Calculated properties

freestanding (201)-oriented antipolar Pbca HfO2 thin film with a thickness of 8 cation layers, orientation given for a 10.0 × 5.2 × 5.0 Å bulk cell, each surface carrying 3 adsorbed H2O per 74 Å²
functional: r2SCAN+rVV10
remark: not checked against measurements; sensitive to the arrangement of H
avg. O bond length (O CN = 3, higher-E_vac side): 2.09 Å
average Bader charge of O bonded to 3 cations at the surface with the higher vacuum level: -1.30 e
mean bond distance of OH attached to 1 cation on the side with the higher vacuum level: 1.98 Å
average Bader charge of OH bonded to 1 cation on the surface with the higher vacuum level: -0.65 e
⟨d(OH–cation)⟩ for OH shared by 2 cations (higher-vacuum-level surface): 2.18 Å
⟨q_Bader⟩ for OH coordinated by 2 cations on the higher-E_vac surface: -0.70 e